1. hexagonal sodium peroxide in P63/mmc, (11-20)-oriented surface, 5.5 Å slab: GGA-PBEsol ionization potential 3.14 eV